Crystal	Space group	Functional	Elastic stiffness coefficient c11 [GPa]	Elastic stiffness coefficient c12 [GPa]	Elastic stiffness coefficient c13 [GPa]	Elastic stiffness coefficient c33 [GPa]	Elastic stiffness coefficient c44 [GPa]
C1 Cr3 N6 W4	P3m1	PET-OMat-S (machine-learned potential)	527.1	150.4	123.3	657.5	-62.61
O5 Sc2 Zn2	P3̄m1	rigid-ion Morse (force field)	180.9	231.4	33.36	96.63	18.87
Ag5 Br1 F4	I4/m	PET-MAD-S 1.6 (machine-learned potential)	77.63	68.55	35.90	78.02	-4.82
BaCrO₄ (barium chromate)	I4₁/amd	PET-OMAD-S (machine-learned potential)	88.53	14.85	32.93	156.4	14.07